Computed values

amorphous InGaZnO_x (In/Ga/Zn molar ratio 1/3/6), Zn atom (bonded to 3 O; 3.98 Å from the defect) at an O vacancy holding two H (charge 0; as two H on metals; the missing O was bonded to 1 Ga and 3 Zn; nearest metals Ga at 1.6 Å, Zn at 2.1 Å, Zn at 2.2 Å, Zn at 2.7 Å and Zn at 3.4 Å)
functional: HSE06 on r²SCAN geometries
remark: such values missed their lab check; a learned potential made the glass
⁶⁷Zn NQCC (C_Q): 60.5 MHz

amorphous In-Ga-Zn oxide (In:Ga:Zn = 1:3:2), Ga atom (bonded to 4 O; 2.95 Å from the defect) at an O vacancy (charge +2; the missing O was bonded to 2 Ga and 1 Zn; nearest metals Ga at 2.0 Å, Zn at 2.2 Å, Ga at 2.2 Å, Ga at 2.9 Å and Ga at 2.9 Å)
functional: HSE06 on r²SCAN geometries
remark: such values missed their lab check; a learned potential made the glass
⁷¹Ga quadrupolar coupling constant C_Q: 23.8 MHz

a free-standing (001) film of 6 cation layers cut from polar orthorhombic (Pca21) Hf0.5Zr0.5O2, polar axis c, Hf and Zr in alternate planes, with 1 × (F⁻ added on the positive face and O replaced by F on the negative face) per 26 Å² cell
functional: r²SCAN+rVV10
remark: not checked against measurements; rough, as the bare film leaves this phase
formation energy per surface charge pair from the bare film and HF, with H2O as byproduct (negative values are favorable): -1.682 eV

β-Si3N4(0001) with 6.0 NH2 and 6.0 NH per nm², etch step (*N)GeF3 + HF(g) → *NH + GeF4(g) (HF breaking the last Ge-N back bond; once the site has reacted with 2 HF; Ge in place of the reacting Si atom; the site also has a dative bond to *NH; the site also has a dative bond to *NH2), 1.50 nm² cell
functional: HSE06-D3(BJ)//r²SCAN+rVV10 with a ωB97M-V cluster correction
remark: not checked against measurements; the reference surface relaxed to a lower form
reactant adsorption energy (negative if bound): -0.58 eV

V_O with added H near the a-La2O3/a-SiO2 interface, 1.6 Å into the amorphous SiO2 from interface 1
functional: TASK
remark: one site in one model; a metastable level in HSE06; the same calculation in HSE06 missed its lab check
thermodynamic charge-state transition energy (0/-1) measured from the valence band top of amorphous La2O3: 2.65 eV

F⁻-induced Si-O bond rupture with NH4⁺ present in the Si(OSiH3)3-OH cluster model of SiO2 in aqueous media, 3 further explicit waters, etchant at 1 mol/L, its parts already together, associative path
functional: PBE0-D3(BJ)/SMD//B3LYP-D4
remark: this method missed its lab check
Gibbs energy of the addition intermediate at 25 °C measured from the isolated reactants: 31.1 kJ mol⁻¹
Gibbs energy of the Si–O cleavage/H-transfer transition state TS2 at 25 °C relative to the reactants at infinite separation: 65.3 kJ mol⁻¹
G(product complex) − G(separated reactants) at 25 °C: 47.5 kJ mol⁻¹

monoclinic ZrO2, N–C defect pair (N_{O}–C_{O}), charge +2, spin 1/2, on the O site with 3 Zr at a mean 2.09 Å and the O site with 3 Zr at a mean 2.09 Å, about C1 symmetry, nucleus: C with 1 N at 1.23 Å and 2 Zr at 2.29 to 2.41 Å, part of the defect and with the most spin
functional: HSE06
smallest-magnitude principal value of the ¹³C hyperfine tensor: -19.3 MHz
intermediate-magnitude principal value of the ¹³C hyperfine tensor: -20.6 MHz
largest-magnitude principal value of the ¹³C hyperfine tensor: 90.1 MHz
core-polarization contribution to the ¹³C isotropic hyperfine coupling constant: -40.3 MHz

the aqueous cleavage of the Ge-O bond of Ge(GeH3)3-OGeH3 (a cluster model of germanium's native oxide) by H2O2 (keeping its O-O bond), 3 further explicit waters, etchant at 1 mol/L, direct path with no adduct
functional: ωB97M-V/SMD//B3LYP-D4
remark: this method missed its lab check
ΔE_elec of the reactant complex vs. separated reactants: -47.9 kJ mol⁻¹
electronic energy of the exit-channel complex relative to the separated-reactant asymptote: -37.7 kJ mol⁻¹